DFT results

formula  case  method  remark  passivation reaction energy (negative if exothermic) exchanging atoms with N₂ molecules and H₂ molecules, Fermi level at mid-gap of amorphous InGaZnO₄ [eV]  passivation energy by reaction with NH₃ and release of H₂, negative if exothermic, Fermi level at midgap of amorphous InGaZnO₄ [eV]
oxygen vacancy after NH addition in the near-interface region of an all-amorphous SiO₂-on-InGaZnO₄ stack (model #2)  1.7 Å into the amorphous SiO2 from interface 1  r2SCAN  one site in one model; includes a wider rearrangement of the stack; not checked against measurements  -2.28  -1.29